When HgAl$_{2}$Se$_{2}$ [R$\bar{3}$m, No. 166] is calculated with mBEEF, the harmonic average of the effective mass of holes over crystal directions is 0.960 m0. When Cd$_{3}$ZnTe$_{4}$ [R3m, No. 160] is calculated with GGA-PBEsol, the harmonic average of the effective mass of holes over crystal directions is 0.148 m0, the isotropic shear modulus μ (Hill approximation) is 15.64 GPa, the VRH Young's modulus is 41.82 GPa, the C$_{11}$ is 66.28 GPa and the C$_{12}$ is 31.45 GPa. When AgAlSO$_{5}$ [C2/c, No. 15] is calculated with r2SCAN meta-GGA, the harmonic average of the effective mass of holes over crystal directions is 4.008 m0. When CuAl$_{2}$AsTe$_{2}$ [I$\bar{4}$m2, No. 119] is calculated with r2SCAN meta-GGA, the harmonic average of the effective mass of holes over crystal directions is 0.313 m0. We ran GGA-PBEsol on wurtz-stannite Ag$_{2}$CdSiS$_{4}$ and found that its harmonic average of the effective mass of holes over crystal directions is 0.847 m0, its isotropic shear modulus μ (Hill approximation) is 17.98 GPa, its VRH Young's modulus is 49.46 GPa, its Poisson's ratio ν$_{H}$ in the Hill approximation is 0.375, its v$_{L}$ (polycrystal) is 4.386 km s⁻¹ and its polycrystalline transverse sound velocity is 1.961 km s⁻¹. When MgCdO$_{2}$ [R3m, No. 160] is calculated with SOGGA (remark: doubtful), the harmonic average of the effective mass of holes over crystal directions is 0.543 m0. When MgZnBe$_{2}$Se$_{4}$ [I$\bar{4}$, No. 82] is calculated with r2SCAN+D3(BJ)-ATM, the harmonic average of the effective mass of holes over crystal directions is 0.523 m0, the maximum zone-centre vibrational frequency of the computational cell is 513.0 cm⁻¹ and the E$_{mix}$ (ref. MgBeSe$_{2}$ and ZnBeSe$_{2}$, both I$\bar{4}$2d) is 6.322 meV atom⁻¹. We ran TM on Cs$_{2}$TlTaSe$_{4}$ [I$\bar{4}$2m, No. 121] (remark: doubtful) and found that its harmonic average of the effective mass of holes over crystal directions is 1.391 m0. We ran HISS+SOC on BeSiBiSb [Cc, No. 9] and found that its harmonic average of the effective mass of holes over crystal directions is 0.164 m0 and its E$_{mix}$ (ref. BeSiSb$_{2}$ and BeSiBi$_{2}$, both I$\bar{4}$2d) is 1.468 meV atom⁻¹. We ran HLE17 on In$_{4}$GaP$_{5}$ [I$\bar{4}$, No. 82] and found that its harmonic average of the effective mass of holes over crystal directions is 0.190 m0. We ran r2SCAN meta-GGA on Y$_{7}$InO$_{12}$ [Pm, No. 6] (remark: doubtful) and found that its harmonic average of the effective mass of holes over crystal directions is 2.308 m0. When HfZr$_{2}$SSe$_{5}$ [Cm, No. 8] is calculated with rev-vdW-DF2, the harmonic average of the effective mass of holes over crystal directions is 0.500 m0 and the maximum zone-centre vibrational frequency of the computational cell is 292.6 cm⁻¹. When Sr$_{4}$S$_{2}$BrCl$_{3}$ [Cm, No. 8] is calculated with GGA-PBEsol, the harmonic average of the effective mass of holes over crystal directions is 1.166 m0, the isotropic shear modulus μ (Hill approximation) is 9.79 GPa, the VRH Young's modulus is 24.01 GPa, the Poisson's ratio ν$_{H}$ in the Hill approximation is 0.226 and the v$_{L}$ (polycrystal) is 2.887 km s⁻¹. We ran GGA-PBEsol on MgCd$_{4}$Se$_{5}$ [I$\bar{4}$, No. 82] and found that its harmonic average of the effective mass of holes over crystal directions is 0.223 m0, its isotropic shear modulus μ (Hill approximation) is 15.24 GPa, its VRH Young's modulus is 41.57 GPa, its C$_{11}$ is 67.33 GPa, its C$_{12}$ is 40.27 GPa and its C$_{13}$ is 45.08 GPa. We ran HSE06 hybrid DFT on Y$_{2}$Na$_{2}$S$_{2}$TeSe [Amm2, No. 38] and found that its harmonic average of the effective mass of holes over crystal directions is 0.379 m0 and its E$_{mix}$ (ref. YNaSSe and YNaSTe, both Cmmm) is 2.833 meV atom⁻¹. When RbAlO2 [I-42d] is calculated with r2SCAN meta-GGA, the harmonic average of the effective mass of holes over crystal directions is 1.825 m0.